First-principles data

1. Li3PrAs2 in P-3m1: DFT-r2SCAN 5d orbital population per Pr atom (occupied states) 2.0, 4s orbital population per As atom (occupied states) 1.6, As 4s-band center vs. VBM (occupied states) -10.24 eV, 4p orbital population per As atom (occupied states) 4.4, As 4p-band center vs. VBM (occupied states) -2.18 eV
2. Ca3Cu7Ge4 in No. 44: DFT-r2SCAN mean Bader effective charge QB of Ca 1.36 e, mean Bader effective charge QB of Cu -0.24 e, mean Bader effective charge QB of Ge -0.61 e
3. DyMo2SbO9 in No. 15: r²SCAN shifted to the HSE06 gap index of refraction at 589 nm for light polarized 60° from the c-axis 2.09, refractive index at 589 nm for light polarized along b 2.10, refractive index n at 26° from [100] (λ = 589 nm) 2.13
4. Ca2ScWO6 in No. 12: r²SCAN+U b-axis hole effective mass 4.2 m_0, c-axis hole effective mass 4.2 m_0
5. potassium hexahydroxoplumbate(IV) in No. 148: DFT-r2SCAN DOS effective mass md* of the conduction band 0.50 m_0, NC (300 K) 8.9e+18 cm^-3, energy of the next conduction band above the lowest one 4.42 eV, valence-band hole effective mass 4.7 m_0, m*_DOS,h 11 m_0, effective density of states for holes at room temperature 9.3e+20 cm^-3
6. Ca3Zn6Ga5 in Pmmn: DFT-r2SCAN g(EF) 0.27 per eV per atom
7. V3Pd6Pt2 in P-1: DFT-r2SCAN heat of formation -0.3 eV per atom
8. Fe6CoAl in No. 65: DFT-r2SCAN mean Bader effective charge QB of Fe -0.16 e, mean Bader effective charge QB of Co -0.28 e, mean Bader effective charge QB of Al 1.26 e
9. VSe4Br in No. 15: r²SCAN+rVV10 Br quadrupolar coupling constant CQ (absolute value) 149 MHz, highest Br NQR frequency 74.9 MHz
10. Mg3ZrNi8 in No. 156: DFT-r2SCAN mean Mg Bader volume 5.6 Å³, mean Zr Bader volume 14.1 Å³, mean Ni Bader volume 15.6 Å³
11. Ba8As5H in No. 82: r²SCAN+rVV10 shifted to the HSE06 gap refractive index for 589 nm light polarised normal to the c axis 3.61, index of refraction for c-polarized light (589 nm) 4.26
12. SrCoNi2 in No. 166: DFT-r2SCAN mean Bader effective charge QB of Sr 1.34 e, mean Bader effective charge QB of Co -0.21 e, mean Bader effective charge QB of Ni -0.56 e
13. ThSi2-type plutonium disilicide: DFT-r2SCAN heat of formation -0.6 eV per atom
14. Mg2NiSi in No. 194: DFT-r2SCAN mean imaginary part of the interband dielectric function from 800 to 2500 nm 11
15. Ti(HPO3)2 in No. 147: r²SCAN+U+rVV10 theoretical bandgap 3.6 eV
16. ZrOs2 in P63/mmc, 189Os Mössbauer spectrum: DFT-r2SCAN average isomer shift relative to a ¹⁸⁹Ir source -1.35 mm/s